Calculated properties

monoclinic HfO$_{2}$ (P2$_{1}$/c), Zr$_{\mathrm{Hf}}$-H$_{\mathrm{i}}$ associate, charge 0, spin 1/2, about C1 symmetry, nucleus: Hf with 7 O at 2.04 to 2.26 Å, 5.67 Å from the atom with the most spin / r²SCAN on HSE06 geometries (remark: this charge is never the stable one) / net spin on the atom (in its Voronoi cell): 0.005 electrons